r2SCAN run on Ag2CuSbS4 in I-42m finished: wavelength (dip in reflectance) = 660 nm, reflectance (dip in reflectance) = 17 %
r2SCAN run on Y2CuS4 in P21/m finished: wavelength (dip in reflectance) = 560 nm, reflectance (dip in reflectance) = 24 %